Simulation summary

When the initial uptake of HfCl4 after the inhibitor (dimethylamino)trimethylsilane (100 Pa; a full layer wherever it stays) on bare W(110) vs. amorphous Si3N4 (4.3 nm⁻² NH2, 4.3 nm⁻² NH) (under 10 Pa of precursor) is calculated with transition-state theory on optB88-vdW//r²SCAN+rVV10 (no better than guessing on published processes) (remark: r2SCAN+rVV10 missed its lab check on sticking probabilities; first steps on ideal surfaces, not a film's selectivity; one patch of a glass that a learned potential made; the slab has a lower form; this approach missed its lab check on selectivity; uptake on Si3N4 may be too high; uptake on W(110) is rough), the log10 of the uptake rate on W(110) over that on Si3N4 (150 °C) is -5.7 and the log10 of the uptake rate on W(110) over that on Si3N4 (250 °C) is -5.5.